Computed values

compound  space group  theory  E_f [eV atom⁻¹]
Ni15PdAl4  P4/mmm  r2SCAN  -0.32
LiRb₂PSe₄  Fddd, #70  r2SCAN+rVV10  -0.98
Fe₅V₄Ti  P4/mmm, #123  r2SCAN  -0.09
U₃Fr₂S₆  C2/m, #12  r2SCAN+rVV10  -1.77
LiNaSeO₄  I-4, #82  r2SCAN  -1.50
UBa₂CsS₅  Immm, #71  r2SCAN+rVV10  -2.03
PdBaCl₅  Immm, #71  r2SCAN+rVV10  -1.67
Zn₅Cu₇  Cm, #8  r2SCAN  -0.07
CrCoCs₂Se₄  Fddd, #70  r2SCAN+rVV10  -0.93
AlPtLaGe₂  I4mm, #107  r2SCAN  -0.86
Ir₂Co₃  R-3m, #166  r2SCAN  0.06
AuY₄C₂  Cmcm, #63  r2SCAN  -0.52
Pd5HgS  P4/mmm  r2SCAN  -0.24
Ba8AuN2  C2/c  r2SCAN+rVV10  -0.43
Co₃Ge₂Si  P1, #1  r2SCAN  -0.15
CuMgY  Pnma, #62  r2SCAN  -0.17
Ru₅TiSi₄  P4/mmm, #123  r2SCAN  -0.70
C₇H₃N₄I  P2₁, #4  r2SCAN+rVV10  0.26
ZnPt₂  I4/mmm, #139  r2SCAN  -0.44
SnAuYS₃  Pnma, #62  r2SCAN  -1.16
Fe3GeN  P-4m2  r2SCAN  0.01
Er₂PrK₃Se₆  C2/m, #12  r2SCAN+rVV10  -2.04
Au₄Ag₂Mg₃  C2/c, #15  r2SCAN  -0.38
AgPtSr₂N  P4/mmm, #123  r2SCAN  -0.58